DFT results

Pt5PbSi in P4/mmm was studied in DFT-r2SCAN, where its high-energy cut-off of the phonon spectrum equals 47 meV.

Within r2SCAN + SOC, holes in tungsten diselenide in P-6m2, no. 187 (remark: The undoped crystal's own electrons and holes change the coefficient by 10 μV/K or more up to 10¹⁸ per cm³ at 900 K, and the second set's often at heavier doping and lower temperature too. Those values hang on the gap, and on giving electrons and holes the same relaxation time. r2SCAN usually makes a gap too narrow. HSE06 gives these bands a gap of 1.46 eV) is found to have a Seebeck coefficient α for a doping density of 1e+18/cm³ at 300 K of 515 uV/K, a Seebeck coefficient α for a doping density of 1e+19/cm³ at 300 K of 322 uV/K, a Seebeck coefficient α for a doping density of 1e+20/cm³ at 300 K of 157 uV/K and a Seebeck coefficient α for a doping density of 1e+21/cm³ at 300 K of 40 uV/K.

Within DFT-r2SCAN, RbBe2(BO3)F2 in R32 is found to have a no of 1.494 and a nc of 1.422.

La₃WO₆Cl₃ in P6₃/m, no. 176 was studied in DFT-r2SCAN, where its mean on-site interatomic force constant (IFC) for La equals 157 N/m, its mean on-site interatomic force constant (IFC) for W equals 667 N/m, its mean on-site interatomic force constant (IFC) for O equals 208 N/m and its mean on-site interatomic force constant (IFC) for Cl equals 71 N/m.